Compound & Space group & Case & Theory & Remark & Formation enthalpy [eV] \\
\hline
MoGeSi & I4mm & neutral Ge vacancy, 27-atom cell, from the pure elements & SevenNet-0 (machine-learned potential) & - & 0.6 \\
θ-aluminum oxide & C2/m, monoclinic & neutral Vac_{O} center (site 3 of 3), supercell size: 30 atoms, chemical potential limit: Al-rich & vdW-DF2 & doubtful: it includes the strain energy of another functional's geometry & 1.5 \\
Al2Ru & I4/mmm, tetragonal & neutral Vac_{Al} center, supercell size: 27 atoms, chemical potential limit: Al-rich & r²SCAN & doubtful & 2.9 \\
B7N8Sc & Cm, monoclinic & neutral Vac_{N} center (site 5 of 8), 48-atom simulation cell, with respect to the elemental phases & rev-vdW-DF2 & - & 5.5 \\
Pb4SnS2Te3 & C2/m & neutral S-on-Pb antisite (next to 6 Te), 30-atom cell, from the pure elements & GGA-PBEsol & - & 2.0 \\
CdPbSSe & R3m, rhombohedral & neutral O_{i} center, 28-atom simulation cell, with respect to the elemental phases & r2SCAN+rVV10 & - & -0.5 \\
silver nitrite & Imm2, orthorhombic & neutral Vac_{Ag} center, 32-atom simulation cell, with respect to the elemental phases & rev-vdW-DF2 & - & 0.8 \\
TaNb2C3 & I4/mmm & neutral C vacancy (next to 2 Nb and 4 Ta), 30-atom cell, from the pure elements & GGA-PBEsol & doubtful: it includes the strain energy of another functional's geometry & 0.6 \\
copper diphosphide & P21/c, monoclinic & neutral Cu_{i} center, supercell size: 24 atoms, chemical potential limit: P-rich & r2SCAN+D3(BJ) & doubtful: it includes the strain energy of another functional's geometry & 2.2 \\
Al8C3Si3 & P1 & neutral C vacancy (site 3 of 3), 28-atom cell, from the pure elements & rev-vdW-DF2 & doubtful: it includes the strain energy of another functional's geometry & 1.4 \\
SSe3W2 & P3m1, trigonal & neutral Vac_{W} center (next to 3 S and 3 Se), 24-atom simulation cell, with respect to the elemental phases & GGA-PBE & doubtful: it includes the strain energy of another functional's geometry & 5.1 \\
GaInN2 & P3m1, trigonal & neutral Vac_{In} center (site 2 of 3), 36-atom simulation cell, with respect to the elemental phases & GGA-PBEsol & - & 6.2 \\